Simulation summary

Compound	Symmetry	Theory	Nb–O nearest-neighbor distance [Å]	In–O nearest-neighbor distance [Å]
In1 Nb1 O3	R$\bar{3}$	r2SCAN+rVV10	1.91	2.43